Simulation summary

* amorphous Ga-Zn oxide (Ga:Zn = 2:1), O atom (bonded to 2 Ga and 1 Zn; 3.57 Å from the defect) at interstitial H (charge -1; as a hydroxyl; nearest metals Ga at 2.5 Å, Ga at 2.5 Å, Zn at 2.6 Å, Zn at 2.7 Å and Ga at 3.1 Å): r²SCAN (remark: not checked against measurements; a learned potential made the glass; metals trap two of the electrons, and in HSE06 such forms are almost never as stable as charge +1; includes a lasting rearrangement of the glass; without the cell's charged background, about 0.2 eV higher per unit of positive charge; with the core hole its sign may differ) initial-state oxygen 1s core-electron binding energy minus its mean value in the film without defects -0.01 eV, initial-state ΔBE(O 1s) vs. the same atom without the defect 0.03 eV
* rhodium cluster (4 atoms) on α-phase Al2O3(0001) (fluorinated, 15.3 μ-F per nm²), minimum-energy configuration found, non-reacted with the surface: r²SCAN+rVV10 (remark: this method missed its lab check) Eb/n relative to isolated adatoms (positive = attractive) 2.29 eV, ΔE for detaching one adatom to infinite separation on the surface 3.60 eV, formation energy per metal atom (reference: bulk metal) 3.31 eV, binding energy per atom relative to free atoms (positive = bound) 2.48 eV, fragmentation energy into adsorbed clusters of 2 and 2 atoms 4.18 eV
* gas-phase dissociative ionization e⁻ + Zn(OtBu) → Zn⁺ + OtBu + 2 e⁻: ωB97M-V//ωB97X-D3(BJ) (remark: not checked against measurements) thermochemical onset at 0 K 10.64 eV
* (21-31) twin in hcp Ru doped with B at the boundary, solute coverage of one atom per 0.93 nm²: GGA-PBEsol (remark: only its sign in r2SCAN was checked against measurements) Rice-Wang change in work of separation per solute atom, solute left in its as-cleaved position (negative if embrittling) 0.58 eV
* a-Si2N2O surface with 1.7 NH2 nm⁻², 3.4 OH nm⁻² and 3.4 NH nm⁻², reaction N-H* + RuO4 → N-RuO3(OH)*, supercell area 1.18 nm², p_gas = 10 Pa: transition-state theory on HSE06-D3(BJ)//r²SCAN+rVV10 (remark: r2SCAN+rVV10 missed its lab check on sticking probabilities; an electron probably moves on adsorption; its edge-sharing tetrahedra may be unusually reactive; one patch of a glass that a learned potential made; the slab has a lower form; with estimated vibrations) log10 of the surface reaction rate constant relative to the adsorbed state, k in s⁻¹, T = 250 °C -2.0
* clean (111) surface of aluminum, surface Al atom (bonded to 6 Al, and to Cl of the adsorbate; 0.4 Å above the adsorbate-free surface's top heavy atom) beside reacted SiH2Cl2 (split into ClH2Si (on Al) and Cl (on Al)), adsorbate coverage of 0.91 per nm²: PBEsol ΔSCF on r²SCAN+rVV10 geometries (remark: its lab check passed, but had no case like this; other products may be lower) binding energy Eb of the aluminum 2p3/2 level with respect to the Fermi energy after calibration to one experimental line 73.05 eV, aluminum 2p3/2 core-electron binding energy shift (ΔCEBE) from the same level in the substrate 0.41 eV
* Al3V (I4/mmm), (001) facet, outer planes as cut: Al2/AlV/Al2/AlV at depths of 0.0/2.1/4.1/6.2 Å, axes: 3.8 × 3.8 × 8.3 Å: optB88-vdW//rev-vdW-DF2 (remark: not checked against measurements) WF 4.38 eV
* Ge(100) (2×1) surface with two H per dimer, one on each dimer atom, reaction Ge-H* + HfCl4 → Ge-HfCl3* + HCl (ligand exchange on a hydrogen-ended surface), 1.28 nm² surface cell: HSE06-D3(BJ)//r²SCAN+rVV10 (remark: not checked against measurements) forward reaction barrier from the adsorbed state 1.47 eV, transition state energy with respect to the isolated reactants 0.68 eV, reverse barrier from the adsorbed products 0.24 eV, ΔE‡_overall, largest rise from any state to a subsequent one, desorption step included 1.65 eV
* non-crystalline In–Ga–Zn oxide with [In]:[Ga]:[Zn] = 2:2:1, H atom (of a hydroxyl; nearest O at 0.991 and 1.85 Å; its O has Ga at 1.88 Å (which has 4 O), Ga at 1.96 Å (4 O)) at interstitial H (charge +1; as a hydroxyl; nearest metals Ga at 2.4 Å, Ga at 2.4 Å, In at 2.9 Å, In at 3.1 Å and Ga at 3.1 Å): LAK on r²SCAN geometries (remark: such values missed their lab check, which had only other elements; a learned potential made the glass) electric quadrupole coupling constant C_Q of the ²H nucleus 0.216 MHz, quadrupolar asymmetry 0.10
* Si–N bond cleavage by aqueous OH⁻ in the silicon nitride cluster model Si(NH2)2F-NH2, extra explicit waters: 3, etchant: 1 M, mechanism: associative: ωB97M-V/C-PCM//B3LYP-D4 (remark: this method missed its lab check) complexation free energy at 25 °C (reactant complex minus separated reactants) 34.2 kJ mol⁻¹, Gibbs energy of activation for TS1 measured from the separated reactants (Si-O formation and H transfer, 25 °C) 69.7 kJ mol⁻¹, free-energy difference at 25 °C (first intermediate, an adduct, minus separated reactants) 0.8 kJ mol⁻¹, G_rel of the 2nd TS (H transfer, 25 °C, reference: reactants at infinite separation) 18.2 kJ mol⁻¹, ΔG(IM2) relative to isolated reactants (adduct, T = 25 °C) 0.0 kJ mol⁻¹, Gibbs energy ΔG at 25 °C of the third intermediate (an adduct) referenced to infinitely separated reactants -0.7 kJ mol⁻¹
* TaSi2 (P6_222), random distribution of tantalum vacancies, Ta-site fraction 17%, overall site fraction 5.8/100: GGA-PBEsol density ρ 8.10 g/cc, volume change relative to the perfect crystal with the same number of lattice sites (uncertainty at least 0.5 percentage points) -2.0 %
* Sc-doped polar orthorhombic Hf0.5Zr0.5O2 (Pca2₁) with Sc on 6.25% of cation sites and charge-compensating vacancies on 1.56% of O sites, film constrained in plane to the (111) net of the polar phase, biaxially strained by +3%, own lowest-energy orientation, alloy modeled by one Hf15Zr15Sc2O63 SQS: r²SCAN+rVV10 average AIM (Bader) charge of Sc 2.12 e, average AIM (Bader) charge of Hf 2.73 e, average AIM (Bader) charge of Zr 2.69 e, average AIM (Bader) charge of O -1.36 e
* non-crystalline SiO2 with free OH at an areal density of 1.4 nm⁻², etch step (*O)3Si(OH) + HF(g) + H2O(g) → (*O)2SiF(OH) + *OH + H2O(g) (HF breaking the Si-O back bond, with H2O as the proton's relay), initial coordination shell of the reacting Si: 4 O at 1.62, 1.63, 1.65 and 1.66 Å, scissile bond 1.66 Å, supercell area 1.45 nm²: HSE06-D3(BJ)//r²SCAN+rVV10 (remark: not checked against measurements; one patch of a glass that a learned potential made; one site of one small amorphous model; other bonds change too; the surface is metastable, as it has a lower form) E_rxn (non-interacting products minus non-interacting reactants) -2.00 eV, energy required to desorb the volatile reaction product 0.64 eV
* amorphous hydrogenated silicon-rich nitride (SiN:H) with 13 atomic percent hydrogen (simulation cell Si52N56H16), reaction Si-Si + H2O → Si-OH + H-Si of one molecule with one Si-Si bond, one site selected for a low-lying transition state, d(Si–Si) = 2.26 Å, attacked Si with 3 N and 1 Si neighbors, leaving Si with 3 N and 1 Si, ∠ at the latter = 96°, 109° and 122° from this bond: transition-state theory on r²SCAN+rVV10 (remark: not checked against measurements; the glass is a bond-switching model; may be several orders of magnitude too high; the highest of 2 saddles; no tunnelling or back reaction) log₁₀ k (k in s⁻¹, from the reactant complex, 25 °C) -9.1, log10 per-bond rate (s⁻¹, equilibrated with 1 bar of gas, 25 °C) -9.1
* single Rh atom on freestanding 1H-WS2 monolayer with one S vacancy in the top S layer: RPBE on r²SCAN+rVV10 geometries (remark: not checked against measurements) through-layer migration barrier for an atom landing on the upper face, relative to its landing site 5.74 eV, ΔE‡ for upward passage through the sheet, relative to the landing site on the lower face 3.95 eV
* amorphous InGaZnO4 (cooled at 3 K/ps), In atom (bonded to 6 O at 2.05 to 2.43 Å) (the higher in coupling of 2 such), defect-free, quenched sample 4: LAK on r²SCAN geometries (remark: such values missed their lab check, which had only other elements; a learned potential made the glass) QCC C_Q for In-115 304 MHz